We ran GGA-PBE on the (10-10) surface of HfTa2O6 (P-3m1) (9.4 Å film) and found that its specific surface energy is 0.6 J m⁻². We ran GGA-PBEsol on the (100) surface of SrCdSbF (P4/nmm) (4.4 Å film) and found that its nearest-neighbor distance averaged over all atoms is 2.566 Å, its vertical distance between the film's topmost and bottommost nuclei is 3.425 Å and its minimum atomic pair distance r_min is 2.355 Å. We ran GFN1-xTB (tight binding) on a neutral tin vacancy (V(Sn)) in SnSi7 (Pmm2, No. 25) (32-atom cell) and found that its calculated energy gap between occupied and unoccupied states is 0.000 eV. When an isolated sheet of 2H beta-gallium selenide (1 layer) is calculated with PBE+D3(BJ), the orientationally averaged effective hole mass (harmonic average) is 3.019 m0. We ran SevenNet-0 (machine-learned potential) on a neutral oxygen vacancy (V(O)) (next to 4 Ti) in Hf3Ti3N4O6 (Amm2, No. 38) (48-atom cell, from the pure elements) and found that its formation energy E_f is 4.8 eV. When MoCrO4 (Cmmm, No. 65) is calculated with GGA-PBE (remark: not the ground state), the density of states within about 0.2 eV of the Fermi energy is 0.275 states/eV per atom, the spin polarisation in the vicinity of the Fermi level is 39.89 % and the largest atomic spin magnetic moment is 2.660 Bohr magnetons. When a substitutional aluminum impurity at the germanium site (Al(Ge)) (site 5 of 5) in Ge5Si7 (P1, No. 1) (1 in 10) is calculated with GGA-PBE, the ΔE_sub is 0.7 eV. We ran GGA-PBEsol on a neutral germanium-on-silicon antisite defect (Ge(Si)) (next to 4 Ge) in Si4Ge3Sn (P3m1, No. 156) (32-atom cell, from the pure elements) and found that its formation energy E_f is -0.1 eV. When a substitutional tantalum impurity at the niobium site (Ta(Nb)) in a sheet of NbReS4 (25% Ta) is calculated with GGA-PBEsol, the thickness between the outermost atoms is 3.192 Å, the average distance from the dopant site to its 6 nearest neighbors is 2.434 Å and the ΔA_atom/A_atom is 0.039 %. When the (001) surface of Pb3SeTe2 (Immm) (6.7 Å film) is calculated with GGA-PBEsol, the calculated E_g is 0.0 eV. When cubic Mn3Ga (Fm-3m, No. 225) is calculated with GGA-PBEsol (remark: not the ground state), the net spin moment is 0.7 μB/atom. Experiment gives Mn3Ga (cubic D0_3, Fm-3m) a saturation moment per atom of 0.133 μB (film, 300 K, on V-buffered MgO, possible atomic disorder). When a (101) slab of SrCo2As2 (I4/mmm, No. 139) (11.1 Å film) is calculated with GGA-PBEsol, the nearest-neighbor distance averaged over all atoms is 2.428 Å, the vertical distance between the film's topmost and bottommost nuclei is 10.08 Å and the minimum atomic pair distance r_min is 2.198 Å. When an isolated sheet of VSSe (P3m1, No. 156) (3 layers) is calculated with PBE+D3(BJ), the cleaving energy is 0.7 J m⁻². We ran PET-OMAD-S (machine-learned potential) on KNaAg4S3 (Cm, No. 8) and found that its S-wave velocity of the polycrystalline material is 1.546 km s⁻¹ and its Debye temperature derived from elastic moduli is 187.7 K. When a (11-20) slab of wurtzite indium nitride (P6_3mc, No. 186) (7.0 Å film) is calculated with GGA-PBE (remark: doubtful: it includes the strain energy of another functional's geometry), the specific surface energy is 1.3 J m⁻². We ran GGA-PBE on a (110) slab of Tl2WCl6 (Fm-3m, No. 225) (14.2 Å film) and found that its nearest-neighbor distance averaged over all atoms is 2.596 Å, its vertical distance between the film's topmost and bottommost nuclei is 13.88 Å and its minimum atomic pair distance r_min is 2.356 Å. We ran PBE+D3(BJ) on Se substituting for Br in AuBr (Fddd) (under +2% of biaxial strain in the (110) plane, 1 in 16) and found that its total magnetization of the cell is 1 Bohr magnetons and its largest atomic spin magnetic moment is 0.724 Bohr magnetons. When a substitutional zirconium impurity at the aluminum site (Zr(Al)) (site 1 of 3) in InAl3O6 (R3, No. 146) (1 in 12) is calculated with RPBE (remark: doubtful), the total magnetization of the cell is 0.363 Bohr magnetons and the largest atomic spin magnetic moment is 0.035 Bohr magnetons. When MgIn2S4 (magnesium indium sulfide) (I4_1/amd, No. 141) is calculated with HSE06@PBE, the calculated widest band gap in the vicinity of the Fermi level is 2.699 eV and the calculated energy gap between occupied and unoccupied states is 2.699 eV. We ran GGA-PBEsol on a (110) slab of NbAs2 (niobium diarsenide) (C2/m, No. 12) (12.4 Å film) and found that its nearest-neighbor distance averaged over all atoms is 2.587 Å, its vertical distance between the film's topmost and bottommost nuclei is 11.51 Å and its minimum atomic pair distance r_min is 2.443 Å. When a (001) slab of bcc iron (4.2 Å film) is calculated with GGA-PBE, the nearest-neighbor distance averaged over all atoms is 2.442 Å, the vertical distance between the film's topmost and bottommost nuclei is 2.795 Å and the minimum atomic pair distance r_min is 2.442 Å. When the (001) surface of PtPdSe4 (P21/c) (8.9 Å film) is calculated with GGA-PBEsol, the VBM depth below vacuum is 4.8 eV. We ran GGA-PBE on a substitutional zinc impurity at the arsenic site (Zn(As)) (site 1 of 2) in BaSrPd4As4 (C2/m, No. 12) (1 in 12) and found that its density of states within about 0.4 eV of the Fermi energy is 0.492 states/eV per atom. When a substitutional arsenic impurity at the sulfur site (As(S)) (next to 3 Hf) in HfZrS2Se2 (P3m1, No. 156) (1 in 8) is calculated with PBE+D3(BJ), the a is 3.671 Å, the lattice parameter c is 11.74 Å, the average distance from the dopant site to its 3 nearest neighbors is 2.651 Å and the relative change in volume per atom is -0.897 %.